Within r2SCAN, Mo substituting for Cu in CaCuO2 (space group P4/mmm) (1 in 8) is found to have a substitution energy of -1.11 eV. Within HSE06, Ti6Ge2Si (space group P31m) is found to have an average DOS within approximately ±0.4 eV of the Fermi level of 0.442 states/eV per atom. The (100) surface plane of thallium copper fluoride (TlCuF3) (space group No. 140) (5.9 Å thick film) was studied in r2SCAN, where its WF equals 6.15 eV. The (10-11) surface plane of Cu7In6 intermetallic (space group No. 166) (4.4 Å thick film) was studied in r2SCAN, where its ⟨d_NN⟩ equals 2.573 Å, its film thickness t from the outermost nuclear positions equals 3.180 Å and its shortest nearest-neighbor distance equals 2.411 Å. Within HSE06, the (10-10) surface plane of iridium aluminum fluoride (IrAlF6) (space group No. 148) (7.1 Å thick film) is found to have an EA of 5.95 eV. The (100) surface plane of silver zinc aluminum selenide (AgZn2AlSe4) (space group No. 121) (11.5 Å thick film) was studied in SevenNet-l3i5 (machine-learned potential), where its E_surf equals 0.53 J m-2. hafnium zirconium titanium germanide (Hf3Zr2TiGe3) (space group No. 38) was studied in r2SCAN, where its theoretical VBM–CBM gap equals 0.00 eV. Within PET-OMat-S (machine-learned potential), FeIn2S4 (space group I-42m) is found to have a frequency of the lowest Γ-point optical mode (negative values denote imaginary frequencies) of 73.15 cm^-1. A Sc_Zr center (site 1 of 2) in ordered Hf0.5Zr0.375Ti0.125 (space group No. 31) (1 of 12 replaced) was studied in r2SCAN, where its a equals 10.07 Å, its b equals 6.373 Å, its c equals 5.529 Å, its mean distance between the dopant and its 12 nearest neighbours equals 3.159 Å and its relative change in mean atomic volume equals 0.014 %. Within PBEsol, the (001) surface of Ti2Mo (space group I4/mmm) (18.9 Å film) is found to have an E_surf of 1.62 J m-2. Within r2SCAN, the (110) surface plane of TiMnAl2 intermetallic (space group No. 123) (3.9 Å thick film) is found to have a theoretical VBM–CBM gap of 0.00 eV. Y6Co2Zn intermetallic (space group No. 71) was studied in r2SCAN+rVV10, where its average DOS within approximately ±0.4 eV of the Fermi level equals 0.975 states/eV per atom.